DFT results

We ran r2SCAN on Ca₃Rh₂Cu (space group P4/mmm, No. 123) and found that its heat of formation is -0.21 eV atom⁻¹.

We ran r2SCAN on HfFeP (space group P6̄2m, No. 189) and found that its heat of formation is -0.97 eV atom⁻¹.

When cobalt diperchlorate (Co(ClO₄)₂) (space group R3̄, No. 148) is calculated with r²SCAN+rVV10, the heat of formation is -0.20 eV atom⁻¹.

We ran r²SCAN+U on SrNiCo2F8 (space group P2/m) and found that its heat of formation is -2.75 eV atom⁻¹.

When CsTbGeBr₆ (space group P312, No. 149) is calculated with r²SCAN+rVV10, the heat of formation is -1.59 eV atom⁻¹.

When GeSbF₅ (space group P1, No. 1) is calculated with r²SCAN+rVV10, the heat of formation is -2.35 eV atom⁻¹.

When Y4Rh2InGe4 (space group C2/m) is calculated with r2SCAN, the heat of formation is -0.97 eV atom⁻¹.

When SmPtSn (space group Pnma) is calculated with r2SCAN, the heat of formation is -1.17 eV atom⁻¹.

When Sr6PdCu (space group R-3) is calculated with r2SCAN, the heat of formation is -0.17 eV atom⁻¹.

When Rb₃CeSc₂Se₆ (space group C2/m, No. 12) is calculated with r²SCAN+rVV10, the heat of formation is -1.90 eV atom⁻¹.

We ran r2SCAN on Tl2Ti(IO3)6 (space group R-3) and found that its heat of formation is -0.73 eV atom⁻¹.

We ran r2SCAN on HfTiSnO₆ (space group P4₂nm, No. 102) and found that its heat of formation is -2.95 eV atom⁻¹.

We ran r2SCAN on RhIr₂Pt (space group Pmm2, No. 25) and found that its heat of formation is 0.00 eV atom⁻¹.

When Ca₂GeP₂ (space group Cmc2₁, No. 36) is calculated with r2SCAN, the heat of formation is -0.94 eV atom⁻¹.

We ran r2SCAN on Pd₆BiSb (space group Pmma, No. 51) and found that its heat of formation is -0.31 eV atom⁻¹.

We ran r²SCAN+U on Na3UI2Br6 (space group C2/m) and found that its heat of formation is -1.45 eV atom⁻¹.